Compound & Space group & Case & Method & Remark & Result \\
\hline
SnPbGe2 & P-4m2, No. 115 & (110) biaxial strain, ε = -1.5% & r2SCAN & - & elastic strain energy 3.489 meV per atom; ⟨σ∥⟩ (tension positive) -1.238 GPa \\
trigonal Te & P3121, No. 152 & under +2.25% shear between [1-100] and [11-20] & PBE+D3(BJ) & - & elastic strain energy 1.084 meV per atom; stress in shear 0.482 GPa \\
Ga6Te3Se2S & - & nanosheet, biaxial in-plane strain ε = +3% & PBE & - & elastic strain energy 11.34 meV per atom; mean normal membrane stress (tension positive) 1.591 N/m \\
ordered Sn0.5Si0.5O2 & P2, No. 3 & (100) biaxial strain, ε = +1.6% & rigid-ion Morse (force field) & - & elastic strain energy 1.380 meV per atom; ⟨σ∥⟩ (tension positive) 0.965 GPa \\
HfSnTe3S & Pm & +3% shear strain between [010] and [100] & PBE+D3(BJ) & - & elastic strain energy 0.615 meV per atom; stress in shear 0.229 GPa \\
HfV2O6 & C222, No. 21 & under biaxial strain of -3% in the (100) plane, other dimensions fixed & SevenNet-l3i5 (machine-learned potential) & - & elastic strain energy 13.60 meV per atom; ⟨σ∥⟩ (tension positive) -3.598 GPa \\
O3-NaScO2 & - & (0001) biaxial strain, ε = +3% & PBEsol & - & elastic strain energy 19.50 meV per atom; ⟨σ∥⟩ (tension positive) 8.816 GPa \\
theta-Al2O3 & C2/m & -3% biaxial strain in the (001) plane, other dimensions held & SevenNet-0+D3(BJ) (machine-learned potential) & - & elastic strain energy 22.86 meV per atom; ⟨σ∥⟩ (tension positive) -13.44 GPa \\
Co6PtNi & P-6m2, No. 187 & uniaxial [0001] strain of +1.6%, laterally clamped & PBEsol & doubtful & elastic strain energy 3.716 meV per atom \\
collapsed tetragonal CaFe2As2 & I4/mmm & -2.4% biaxial strain in the (110) plane & PET-OMat-S (machine-learned potential) & - & elastic strain energy 10.34 meV per atom; ⟨σ∥⟩ (tension positive) -4.425 GPa \\
KBiSn2O6 & Amm2, No. 38 & uniaxial [010] strain of +2%, laterally clamped & SevenNet-0+D3(BJ) (machine-learned potential) & - & elastic strain energy 3.721 meV per atom; applied uniaxial stress (σ > 0 for tension) 4.232 GPa \\
InGaAlSb3 & P3m1, No. 156 & (0001) biaxial strain, ε = -2.4% & PBEsol & - & elastic strain energy 12.95 meV per atom; ⟨σ∥⟩ (tension positive) -2.729 GPa \\
YLu2F9 & P-3m1, No. 164 & uniaxial strain ε = +2% along [11-20] & PBEsol & - & elastic strain energy 1.734 meV per atom; applied uniaxial stress (σ > 0 for tension) 2.543 GPa \\
Hg2Zn5S6Te & R3m, No. 160 & (0001) biaxial strain, ε = -2% & PBEsol & - & elastic strain energy 7.461 meV per atom; ⟨σ∥⟩ (tension positive) -2.433 GPa \\
ordered In0.8Ga0.2P0.6As0.4 & R3m, No. 160 & (0001) biaxial strain, ε = -1.2% & GFN1-xTB (tight binding) & - & elastic strain energy 2.454 meV per atom; ⟨σ∥⟩ (tension positive) -1.284 GPa \\
Ir2Al9 & P21/c, No. 14 & uniaxial strain ε = -1.2% along [001] & PET-OMat-S (machine-learned potential) & - & elastic strain energy 1.269 meV per atom; applied uniaxial stress (σ > 0 for tension) -2.100 GPa \\